Computed values

A F interstitial defect paired with O-site F in monoclinic zirconia (charge +1, spin 1/2, on the O site with 3 Zr at a mean 2.09 Å, about C1 symmetry, nucleus: Zr with 7 O at 2.06 to 2.27 Å, 2.16 Å from the atom with the most spin) was studied in HSE (remark: the isotropic part is numerically unsure by about 3 MHz; the isotropic part lacks core polarization), where its ⁹¹Zr Fermi contact term A_iso equals 10.8 MHz.